DFT results

According to DFT-r2SCAN, LaZnSn [P-6m2, #187] has a number of electrons in occupied 5s states per Sn atom of 1.4, an occupied Sn 5s band center relative to the Fermi level of -7.64 eV, a number of electrons in occupied 5p states per Sn atom of 3.4 and an occupied Sn 5p band center relative to the Fermi level of -2.22 eV. According to DFT-r2SCAN, LaCuZn [Pnma] has a number of electrons in occupied 5d states per La atom of 2.7, an occupied La 5d band center relative to the Fermi level of -2.01 eV, a number of electrons in occupied 4f states per La atom of 0.2, an occupied La 4f band center relative to the Fermi level of -1.40 eV, a number of electrons in occupied 3d states per Cu atom of 9.7 and an occupied Cu 3d band center relative to the Fermi level of -3.13 eV. According to DFT-r2SCAN, stage-1 KC8 has a number of electrons in occupied 3p states per K atom of 5.9, an occupied K 3p band center relative to the Fermi level of -16.39 eV, a number of electrons in occupied 2p states per C atom of 2.9 and an occupied C 2p band center relative to the Fermi level of -7.97 eV. At the r2SCAN+rVV10 level, C14H8S2 [P2_1/c, #14] shows a number of electrons in occupied 2p states per C atom of 3.1, a number of electrons in occupied 1s states per H atom of 0.7, a VBM-referenced center of mass of the occupied H 1s partial DOS of -6.26 eV, a number of electrons in occupied 3p states per S atom of 3.9 and a VBM-referenced center of mass of the occupied S 3p partial DOS of -3.90 eV. At the DFT-r2SCAN level, Hf2FeB2 [Cmmm, #65] shows a number of electrons in occupied 5d states per Hf atom of 3.0, an occupied Hf 5d band center relative to the Fermi level of -2.68 eV, a number of electrons in occupied 3d states per Fe atom of 6.8, an occupied Fe 3d band center relative to the Fermi level of -1.70 eV, a number of electrons in occupied 2p states per B atom of 2.6 and an occupied B 2p band center relative to the Fermi level of -3.73 eV. According to r2SCAN+rVV10, Fr3PaSe4 [Cmmm] has a number of electrons in occupied 6d states per Pa atom of 2.7, a number of electrons in occupied 5f states per Pa atom of 1.7, a VBM-referenced center of mass of the occupied Pa 5f partial DOS of -1.00 eV, a number of electrons in occupied 4p states per Se atom of 4.7 and a VBM-referenced center of mass of the occupied Se 4p partial DOS of -1.47 eV. According to DFT-r2SCAN, EuGe(PO4)2 [C2/m] has a number of electrons in occupied 5d states per Eu atom of 0.6, a VBM-referenced center of mass of the occupied Eu 5d partial DOS of -7.41 eV, a number of electrons in occupied 4f states per Eu atom of 7.0, a VBM-referenced center of mass of the occupied Eu 4f partial DOS of -0.09 eV, a number of electrons in occupied 4s states per Ge atom of 0.6 and a VBM-referenced center of mass of the occupied Ge 4s partial DOS of -14.25 eV. At the r2SCAN+rVV10 level, Ce4MnBr5 [C2/m, #12] shows a number of electrons in occupied 4p states per Br atom of 5.3 and a VBM-referenced center of mass of the occupied Br 4p partial DOS of -5.12 eV. According to DFT-r2SCAN, Pb3ZrF10 [Cmcm] has a number of electrons in occupied 2p states per F atom of 5.6 and a VBM-referenced center of mass of the occupied F 2p partial DOS of -2.47 eV. At the DFT-r2SCAN level, BaErAgS3 [C2/m] shows a number of electrons in occupied 4d states per Ag atom of 9.9, a VBM-referenced center of mass of the occupied Ag 4d partial DOS of -3.33 eV, a number of electrons in occupied 5p states per Ba atom of 6.0, a VBM-referenced center of mass of the occupied Ba 5p partial DOS of -12.56 eV, a number of electrons in occupied 5d states per Er atom of 1.8 and a number of electrons in occupied 3p states per S atom of 5.0. At the DFT-r2SCAN level, MgCu2Ge [Cmcm, #63] shows a number of electrons in occupied 3d states per Cu atom of 9.8, an occupied Cu 3d band center relative to the Fermi level of -3.43 eV, a number of electrons in occupied 4s states per Ge atom of 1.6, an occupied Ge 4s band center relative to the Fermi level of -9.15 eV, a number of electrons in occupied 4p states per Ge atom of 3.8 and an occupied Ge 4p band center relative to the Fermi level of -3.70 eV. At the r2SCAN+rVV10 level, Bi2SbAs [R-3m, #166] shows a number of electrons in occupied 5p states per Sb atom of 3.4, an occupied Sb 5p band center relative to the Fermi level of -2.48 eV, a number of electrons in occupied 4s states per As atom of 1.8, an occupied As 4s band center relative to the Fermi level of -10.47 eV, a number of electrons in occupied 4p states per As atom of 3.6 and an occupied As 4p band center relative to the Fermi level of -2.68 eV. According to DFT-r2SCAN, ZrRh6Al5 [Cmmm] has a number of electrons in occupied 4d states per Zr atom of 2.9, an occupied Zr 4d band center relative to the Fermi level of -3.89 eV, a number of electrons in occupied 4d states per Rh atom of 8.5, an occupied Rh 4d band center relative to the Fermi level of -3.45 eV, a number of electrons in occupied 3p states per Al atom of 2.1 and an occupied Al 3p band center relative to the Fermi level of -4.49 eV. At the DFT-r2SCAN level, ScRu2Ga2 [P4/mbm] shows a number of electrons in occupied 4p states per Ga atom of 2.2 and an occupied Ga 4p band center relative to the Fermi level of -3.81 eV. At the r2SCAN+U level, MnP2O7 [P-1, #2] shows a number of electrons in occupied 3d states per Mn atom of 4.7, a VBM-referenced center of mass of the occupied Mn 3d partial DOS of -4.24 eV, a number of electrons in occupied 3p states per P atom of 1.1, a VBM-referenced center of mass of the occupied P 3p partial DOS of -5.43 eV, a number of electrons in occupied 2p states per O atom of 5.0 and a VBM-referenced center of mass of the occupied O 2p partial DOS of -3.07 eV. According to DFT-r2SCAN, La6RuGa3 [P2_1/c, #14] has a number of electrons in occupied 5d states per La atom of 2.2, an occupied La 5d band center relative to the Fermi level of -1.57 eV, a number of electrons in occupied 4f states per La atom of 0.2, an occupied La 4f band center relative to the Fermi level of -1.14 eV, a number of electrons in occupied 4d states per Ru atom of 7.4 and an occupied Ru 4d band center relative to the Fermi level of -2.03 eV.